DFT results

At the HSE06 level, a substitutional silicon impurity at the aluminum site next to a substitutional zirconium impurity at the aluminum site in AlN (charge 0, spin 1, about C1 symmetry, nucleus: Al with 4 N at 1.89 to 1.94 Å, 2.8 Å from the atom with the most spin) (remark: the isotropic part lacks core polarization) shows a ²⁷Al principal hyperfine constant A_ii (smallest in magnitude) of 1.09 MHz, a ²⁷Al principal hyperfine constant A_ii (middle in magnitude) of -3.30 MHz and a ²⁷Al principal hyperfine constant A_ii (largest in magnitude) of -6.43 MHz.